[r2SCAN+rVV10] AsCl₅(001) slab in P4/nmm (remark: perhaps lowered by a distortion): E_surf = 0.1 J/m^2
[r2SCAN+DMFT at 600 K with a fixed double counting, paramagnetic] Ti₄CrC₅ in I4/m, double counting: fixed, bands: r2scan, kelvin: 600: DMFT-calculated electronic gap of the paramagnet = 0.0 eV, largest long-lived local moment along one axis in paramagnetic DMFT = 0.71 μ_B, largest equal-time local moment ⟨m_z²⟩^(1/2) from dynamical mean-field theory (DMFT) = 2.03 μ_B
[HSE06] LiScO₂ in R-3m: theoretical smallest direct gap = 6.52 eV
[r2SCAN+DMFT at 600 K with J = 1 eV and a fixed double counting, paramagnetic] LaFe5P3 in Cmcm, j: 1.0, double counting: fixed, bands: r2scan, kelvin: 600: DMFT-calculated electronic gap of the paramagnet = 0.0 eV, largest long-lived local moment along one axis in paramagnetic DMFT = 1.41 μ_B, largest equal-time local moment ⟨m_z²⟩^(1/2) from dynamical mean-field theory (DMFT) = 2.17 μ_B